Calculated properties

Neutral V_W (site 3 of 6) in TiTaW14 (Cmmm, No. 65) (32-atom simulation cell, with respect to the elemental phases) was studied in DFT-r2SCAN, where its formation energy equals 3.85 eV.

Within DFT-HSE06, Sc4IrCu2Zn (R-3m) is found to have a calculated band gap of 0.00 eV.

Within DFT-HSE06, AlB2-type yttrium diboride (remark: doubtful: it includes the strain energy of another functional's geometry) is found to have a formation energy of -0.63 eV/atom.

Within DFT-r2SCAN, a (11-20) slab of CdAlAsSe (R3m, No. 160) (film thickness 4.1 Å) is found to have an electron affinity of 3.40 eV.

Neutral V_Se (site 1 of 3) in Na4MgSi2Se6 (C2, No. 5) (26-atom simulation cell, with respect to the elemental phases) was studied in DFT (LDA) (remark: doubtful: it includes the strain energy of another functional's geometry), where its formation energy equals 2.74 eV.

Within r²SCAN-L, neutral V_Si in TaSiC2 (P-4m2, No. 115) (32 atoms/cell) is found to have a density of states within about 0.4 eV of the Fermi level of 0.318 states/eV per atom.

Within DFT-HSE06, Mg3La3AuIn2 (P31m) is found to have a density of states within about 0.4 eV of the Fermi level of 0.694 states/eV per atom.

Within TM, Pt_Ru in MgSc3Ru2 (P4/mmm, No. 123) (substitution level 1/8) (remark: doubtful: it includes the strain energy of another functional's geometry) is found to have a substitution energy of -1.38 eV.